Calculated properties

| crystal | system | theory | remark | log10 of the first-order rate constant for reaction of the adsorbed species, in s⁻¹, at 250 °C |
|---|---|---|---|---|
| bare Ru(0001) | reaction [C6H5FN]* + Ru(tmm)(CO)3 → [C6H5FN]Ru(tmm)(CO)2* + CO (Ru(tmm)(CO)3 = tricarbonyl(trimethylenemethane)ruthenium) at a full inhibitor layer of FC6H4NH2 (bound by FC6H4NH2 → C6H5NF* + ½ H2; 2.5 per nm²), less one molecule per cell,, 1.57 nm² cell, gas at 10 Pa | transition-state theory on optB88-vdW//r2SCAN+rVV10 | not checked against measurements; from a constrained structure, not a true saddle; with estimated vibrations | 3.6 |